| compound | case | theory | result |
|---|---|---|---|
| monocation [Ru(NO3)2(H2O)4]⁺ in water solution | octahedral, doublet, ligand bound by 2 O; ligand, in any protonation state: nitrate | B3LYP-D4/C-PCM with 12 explicit outer waters | d_av(Ru–O_ligand) 2.039 Å; d_avg(Ru–OH₂) 2.057 Å; hydrogen-bond number N_HB (donor: solute, acceptor: outer waters) 6; number of hydrogen bonds accepted from outer-sphere water molecules 2 |
| aqueous [Ru(HO2)(OH)3(H2O)2] complex | octahedral, triplet, ligand bound by 1 O, protonated at O; ligand, in any protonation state: peroxide | B3LYP-D4/C-PCM with 12 explicit outer waters | d_av(Ru–O_ligand) 1.917 Å; mean Ru–O(hydroxo) distance 1.966 Å; d_avg(Ru–OH₂) 2.106 Å; hydrogen-bond number N_HB (donor: solute, acceptor: outer waters) 6; number of hydrogen bonds accepted from outer-sphere water molecules 6 |